Computed values

| Crystal | Space group | Method | Result |
|---|---|---|---|
| Y$_{2}$IrZnC | #123 | r2SCAN | volume 19.1 Å³/atom |
| In8GaSn2 | Immm | r2SCAN | unscreened plasma energy of free electrons 6.56 eV; least unscreened plasma energy over polarisations 6.41 eV; lowest plasmon 11.58 eV; plasmonic quality −ε1/ε2 at 633 nm 1.7; sunlight absorbed by an opaque piece 13 %; daylight through a 10 nm film 13 % |